DFT results

Calculations on spinel CdIn2S4 with GGA-PBE (remark: doubtful: it includes the strain energy of another functional's geometry) yield a formation energy of -0.6 eV/atom.
With PBE+U, we obtain for Cd7NiO8 (Cm, #8) a formation energy of -1.3 eV/atom.
With PET-OMAD-S+D3(BJ) (machine-learned potential), we obtain for ZrSnCl8 (P2) a formation energy of -1.5 eV/atom.
Calculations on BaWO3 (Pm-3m, #221) with MS2 (remark: doubtful: it includes the strain energy of another functional's geometry) yield a formation energy of -2.4 eV/atom.